Computed values

freestanding (001)-oriented monoclinic ZrO2 (P21/c) thin film with a thickness of 6 cation layers, 3 H2O adsorbed on each surface per 27 Å² cell | one-shot HSE06 on r2SCAN+rVV10 orbitals and geometries (remark: this method missed its lab check; sensitive to the arrangement of H; the k-mesh can miss a band edge) | IE from the bulk valence band edge (two-face mean) 6.84 eV
slab model of the antipolar orthorhombic Pbca Hf0.5Zr0.5O2 (100) surface (free-standing, 6 cation layers), Miller indices referred to a 10.0 × 5.2 × 5.1 Å cell, alternating Hf and Zr planes, 2 NH3 adsorbed per 27 Å² cell on each surface | HSE06 on r2SCAN+rVV10 geometries (remark: not checked against measurements; sensitive to the arrangement of H; the k-mesh can miss a band edge) | mean IE of the two faces 5.28 eV
free-standing wurtzite (P6_3mc) ZnO(0001) slab with 7 cation layers, 2×2 cell, with 2 × (OH⁻ added on the positive face and H⁺ added on the negative face), doped with 2 N for O and 1 O vacancy per 36 Å² cell, dopants in the outermost cation layer at the polarization's positive face | one-shot HSE06 on r2SCAN+rVV10 orbitals and geometries (remark: not checked against measurements; sensitive to the arrangement of H; the k-mesh can miss a band edge) | ionisation energy of the positively polarised face 5.11 eV | ionization energy of the negative polar surface 4.92 eV | EA of the positively polarized surface 3.31 eV | electron affinity of the negative polar surface 3.12 eV | calculated band-gap energy (counting any surface states) 1.8 eV